We ran HISS on Cu3Fe6Ni2Pd [No. 123] (-1.5% (001) biaxial strain) and found that its density of states within about 0.4 eV of the Fermi level is 0.357 states/eV per atom, its spin polarisation near the Fermi level is -43.20 % and its largest spin moment on one atom is 3.280 μB.

We ran r²SCAN-L on Au2InZr3 [No. 123] (uniaxial ε_[001] = +2%, ε_⊥ = 0) (remark: doubtful) and found that its energy relative to the unstrained cell is 3.952 meV/atom.

When Si7Sn3 [No. 8] is calculated with r²SCAN-L (remark: doubtful: it includes the strain energy of another functional's geometry), the formation energy is 0.12 eV per atom.

We ran PET-OMat-S (machine-learned potential) on CaMnSb2 [No. 129] and found that its formation energy is -0.39 eV per atom.

When Hg3S2Se [No. 186] (+3% (0001) biaxial strain) is calculated with DFT (PBEsol), the volume is 27.6 Å³ per atom.

When Ge6PbSi5 [No. 156] is calculated with DFT (LDA), the density of states within about 0.4 eV of the Fermi level is 0.168 states/eV per atom.

We ran hybrid DFT (HSE06) on MgCo2Sn [P4/mmm] and found that its volume is 13.6 Å³ per atom.

We ran r²SCAN+D3(BJ) on Re3S2Se2Te2 [No. 156] and found that its density is 8.823 g/cm³, its mean distance to the nearest neighbour is 2.533 Å, its lattice constant a is 3.374 Å, its lattice constant c is 19.77 Å and its mean distance from the Re site to its 6 nearest neighbours is 2.534 Å.